Computed values

When HCOOH adsorbed on Ru(0001) precovered with 2.5 acac per nm² (1.59 nm² cell, acac: acetylacetonate) is calculated with rev-vdW-DF2, the shortest O–Ru bond length between adsorbate and surface is 2.03 Å, the shortest C–Ru bond length between adsorbate and surface is 2.19 Å, the maximum O-C bond length within the adsorbate is 1.49 Å, the d(C–H) in the adsorbate is 1.11 Å and the d(O–H) in the adsorbate is 1.00 Å.